| Crystal | Space group | Method | Average volume per atom [A^3/atom] |
|---|---|---|---|
| ordered Ba<sub>0.5</sub>Sr<sub>0.5</sub>ScSe<sub>3</sub> | Cm, no. 8 | r²SCAN | 29.7 |